According to MACE-MPA-0+D3(BJ) (machine-learned potential), Ba₂SbAsO₆ (Fm3̄m, #225) (remark: doubtful: the cell and its end members may not have kept one structure) has a mixing energy relative to BaSbO₃ and BaAsO₃ in the R3̄ structure of 13.20 meV/atom.